{"compound": "B3Sb2As", "space_group": "Imm2, orthorhombic", "method": "DFT-LDA", "calculated smallest direct gap [eV]": 1.230}